Calculations on Zn substituting for Ag (next to 4 Ag and 8 Al) in Ag3Al5 in P-4m2 (1 in 12) with hybrid DFT (HSE06) (remark: doubtful) yield a D(E) averaged from about 0.4 eV below to about 0.4 eV above E_F of 0.323 states/eV per atom. With DFT (PBEsol), we obtain for Al2CNTa4 in P-3m1, No. 164 a D(E) averaged from about 0.4 eV below to about 0.4 eV above E_F of 0.311 states/eV per atom. With DFT (PBEsol), we obtain for O replacing N (site 1 of 2) in N3Zr4 in P-1, No. 2 (sublattice concentration 1/12) a D(E) averaged from about 0.4 eV below to about 0.4 eV above E_F of 0.387 states/eV per atom. With DFT (PBEsol), we obtain for Fe replacing Al in ordered ZrIn0.5Al0.5 in I4/mmm, No. 139 (sublattice concentration 1/8) a D(E) averaged from about 0.4 eV below to about 0.4 eV above E_F of 0.745 states/eV per atom, a near-E_F spin polarization of -1.01 % and a highest spin moment of any atom of 2.127 Bohr magnetons. Calculations on Sn replacing Bi in bismuth oxytelluride in I4/mmm, No. 139 (sublattice concentration 1/10) with DFT (PBEsol) yield a D(E) averaged from about 0.4 eV below to about 0.4 eV above E_F of 0.202 states/eV per atom. With DFT (LDA), we obtain for Cu2Fe4Hf3Zr in P1, No. 1 a D(E) averaged from about 0.4 eV below to about 0.4 eV above E_F of 1.086 states/eV per atom. With HISS, we obtain for neutral Al on the Ru site (site 1 of 2) in Al6Co3RhRu2 in Pm, No. 6 (cell size N_atoms = 36) a D(E) averaged from about 0.4 eV below to about 0.4 eV above E_F of 0.137 states/eV per atom. Calculations on W replacing Co in CsCl-type cobalt monosilicide (sublattice concentration 1/16) with r²SCAN+rVV10 yield a D(E) averaged from about 0.4 eV below to about 0.4 eV above E_F of 0.293 states/eV per atom, a near-E_F spin polarization of -18.43 %, a total spin moment m_s of the cell of 12.67 Bohr magnetons and a highest spin moment of any atom of 0.993 Bohr magnetons. With DFT (PBEsol), we obtain for In replacing Si (site 4 of 5) in CGe4Si5 in Cm, No. 8 (sublattice concentration 1/20) a D(E) averaged from about 0.4 eV below to about 0.4 eV above E_F of 0.125 states/eV per atom. Calculations on W replacing Ta in CuSe4Ta4Te4 in I-4m2, No. 119 (sublattice concentration 1/8) with DFT (r2SCAN) yield a D(E) averaged from about 0.4 eV below to about 0.4 eV above E_F of 0.492 states/eV per atom. Calculations on S7SeTaW3 in Cm, No. 8 with DFT (r2SCAN) yield a D(E) averaged from about 0.4 eV below to about 0.4 eV above E_F of 0.247 states/eV per atom. With hybrid DFT (HSE06), we obtain for Co4Fe8Ge3Si in P-43m, No. 215 a D(E) averaged from about 0.4 eV below to about 0.4 eV above E_F of 0.461 states/eV per atom, a near-E_F spin polarization of -41.83 % and a highest spin moment of any atom of 3.126 Bohr magnetons.